compound  symmetry  method  shear modulus [GPa]  Young's modulus [GPa]  lab value
cubic LiRhO2  -  DFT-r2SCAN  51  137  -
double perovskite Ba2YSbO6  Fm-3m, no. 225  DFT-r2SCAN  86  216  -
BPSe2S2  C2, no. 5  r2SCAN+rVV10  28  68  -
B2 sodium fluoride  -  DFT-r2SCAN  24  63  NaF (cubic, Fm-3m): Young's modulus 77 GPa (polycrystal, 293 K); NaF (rocksalt, Fm-3m): shear modulus 31 GPa
NdPaN2Se  P2/m, no. 10  DFT-r2SCAN  66  167  -